First-principles data

Crystal	Case	Functional	Remark	Forward activation barrier from the adsorbed reactant [eV]
reaction Rh(CH2CHCHCH2)(Cp)* → Rh(Cp)* + CH2CHCHCH2* on Rh(111) precovered with 1.9 (Cp) per nm²	1.57 nm² surface supercell	RPBE//rev-vdW-DF2	an adsorbate's ring lies on the surface, and has nearly left its metal; an adsorbed state may be short-lived; the barrier may be too high, as the path starts above the reactants' lowest state; DFT didn't follow the whole path; the reactant is unbound in this method, so this means little	1.51